compound; symmetry; functional; remark; ω_max(Γ) [cm^-1]
CuAl3P2Te2; P-4m2; DFT (PBEsol); without LO-TO splitting; 414